[HSE06] sapphire (Al₂O₃), Niᵢ, charge -1, spin 1/2, about C1 symmetry, nucleus: O with 4 Al at 1.79 to 2.15 Å, 2.72 Å from the atom with the most spin (remark: this charge is never the stable one): atomic p spin population ρp (PAW sphere) = 0.015 electrons
[HSE06 on r2SCAN geometries] interstitial Zn in amorphous Zn₂SiO₄, total cell charge 0, mean over cells of the lowest-energy site (remark: not checked against measurements; a learned potential made the glass; charge or spin leaves the guest in some cells): solution energy referenced to the isolated Zn atom = -0.44 eV
[RPBE//rev-vdW-DF2] the reaction Ir(EtCp)(cod)* → Ir(EtCp)* + cod* on Ir(100), cod: 1,5-cyclooctadiene (remark: only an estimate, as no saddle converged; the reactant is unbound in this method, so this means little): reaction barrier measured from the adsorbed reactant = 3.33 eV
[optB88-vdW//rev-vdW-DF2] the reaction Al(C2H5)3F* → Al(C2H5)2F* + C2H5* on Al-terminated D023-ZrAl3(110) (remark: this method puts whole depositions too far uphill): energy of reaction with all species adsorbed separately = -0.28 eV
[r2SCAN+rVV10 on r2SCAN geometries] interstitial Pt in amorphous Si₃N₄, q = 0 e, averaged over the simulation cells (remark: not checked against measurements; a learned potential made the glass; the guest binds to a flaw of the glass in some cells; a lower path may be missing; the glass settles at the lowest site, which raises the barrier): barrier to diffuse 10 Å from its lowest-energy site = 3.93 eV
[HSE06 ΔSCF on r2SCAN+rVV10 geometries] bare monoclinic HfO2(-111), Cl atom (in Cl4Nb; bonded to Nb) of reacted NbCl5 (split into Cl4Nb (on Hf and O) and Cl (on Hf)), coverage 0.76 per nm² (remark: not checked against measurements; other products may be lower): core-level Cl 2p3/2 binding-energy shift relative to Cl bonded to Nb in gaseous NbCl₅, a mean over 5 such atoms = -1.71 eV
[r2SCAN molecular dynamics] GaP [No. 216], Ga PKA, E_recoil = 13.1 eV, single run, T = 0 K, N = 144 atoms, CN = 4 (P), PKA direction [0.27 -0.77 1], 48° off the PKA→P bond vector, impact parameter b = 0.9 Å to Ga 3.8 Å ahead: number of surviving Ga vacancies = 1, number of surviving P vacancies = 0.00, final N_int + N_off-site + N_antisite = 1, number of replacement atoms (excluding antisites) = 0.00, final PKA distance d_final from its starting site = 4.6 Å
[DD-r2SCAN] rutile TiO₂ [No. 136], Ir_Ti, spin-polarized, total moment 3 μB at charge state +2 and 2 μB at charge state +1 (remark: depends on the cell's size): offset ΔQ of the potential energy curve minima for charge states +2 and +1 = 1.59 amu^½ Å, max. atomic displacement, +2/+1 = 0.09 Å